Crystal	Space group	System	Method	Remark	Result
Mo$_2$CrN$_3$	P-6m2	Sb incorporated on the Mo sublattice, 25% Sb	DFT (r2SCAN)	-	density of states within about 0.4 eV of the Fermi level 0.521 states/eV per atom
Fe3Co	Cmmm	(010) surface, 4.0 Å film	DFT (PBEsol)	-	density of states within about 0.2 eV of the Fermi level 1.027 states/eV per atom; spin polarisation near the Fermi level -55.31 %; largest spin moment on one atom 2.735 μB
ordered Zr$_{0.5}$Ti$_{0.5}$C (010) surface	Pmmn	9.0 Å film	DFT (r2SCAN)	doubtful: it includes the strain energy of another functional's geometry	surface energy 1.61 J/m2
zircon-type BNbO$_4$ (110) surface	-	6.5 Å film	DFT (LDA)	-	surface energy 1.82 J/m2
Hf$_3$VO$_8$	Cm	-	WC	-	magnetic moment 0.08 μB/atom
HfTaSe$_4$	-	Bi incorporated on the Se sublattice (next to 2 Hf and 1 Ta) in a sheet, 6.25% Bi	DFT (PBE)	doubtful	work function 4.97 eV
LiAg$_2$ (001) surface	P2/m	6.7 Å film	DFT (r2SCAN)	-	surface energy 0.84 J/m2
ordered MgSn$_{0.5}$Si$_{0.5}$N$_2$ (100) surface	I-4	11.8 Å film	DFT (LDA)	-	electron affinity 5.44 eV
FeTeS	Pmn21	-	DFT (PBEsol)	-	formation energy -0.40 eV/atom
W2Mo2Te5Se3	-	sheet	DFT (PBEsol)	doubtful	electron affinity 3.71 eV
InVC$_2$	R3m	-	DFT (PBEsol)	-	volume 13.6 Å³/atom
TiHfCN	R3m	-	DFT (PBEsol)	-	lattice constant a 3.124 Å; lattice constant c 15.25 Å
MgScZr$_6$Si$_8$	C2	-	WC	-	volume 17.5 Å³/atom
InAlO$_3$	P6$_3$/mmc	Ge incorporated on the Al sublattice, 1 in 6	AM05	doubtful: it includes the strain energy of another functional's geometry	substitution energy 4.88 eV
SrCdF4	R-3m	-	DFT (PBEsol)	doubtful	hole mass (harmonic mean over directions) 4.085 m_e
ordered In$_{0.5}$Ga$_{0.5}$S	P-3m1	-	DFT (LDA)	-	hole mass (harmonic mean over directions) 0.300 m_e
germanium disulphide (GeS$_2$)	I-42d	neutral S antisite on the Ge site, 24-atom cell	DFT (PBE)	-	mean outward shift of the defect site's first shell of neighbours 0.029 Å; largest shift of a host atom 0.522 Å
TiMoN$_2$	P-6m2	-	DFT (PBEsol)	-	bulk modulus 333 GPa
Zr$_2$IrAuSn$_2$	R3m	neutral vacant Sn site (10-fold site), 24-atom cell, from the pure elements	r2SCAN+SOC	doubtful: it includes the strain energy of another functional's geometry	formation energy 4.42 eV
NiCu3	C2/m	-	DFT (LDA)	-	volume 10.6 Å³/atom
tetragonal barium iron arsenide (100) surface	I4/mmm	4.0 Å film	DFT (PBE)	doubtful	ionization potential 4.38 eV
Pd2SiGe	P21	(001) surface, 21.4 Å film	DFT (PBEsol)	-	density of states within about 0.2 eV of the Fermi level 0.357 states/eV per atom
perovskite-type rubidium niobate	Amm2	neutral vacant O site (next to 1 Nb), 30-atom cell, from the pure elements	MACE-MPA-0 (machine-learned potential)	-	formation energy 4.36 eV
ordered In$_{0.2}$Ga$_{0.6}$Al$_{0.2}$N	Cm	neutral vacant Ga site (site 1 of 3), 30-atom cell	DFT (PBE)	-	mean outward shift of the defect site's first shell of neighbours 0.226 Å; largest shift of a host atom 0.269 Å